DFT results

compound, system, functional, average Bader charge of Zn [e], average Bader charge of Li [e], average Bader charge of O [e]
rock-salt ZnO with 8.33% of the cations replaced by Li and 4.17% of the O atoms removed for charge neutrality, "stress-free, one quasi-random Zn44Li4O46 cell", r²SCAN+rVV10, 1.32, 0.91, -1.34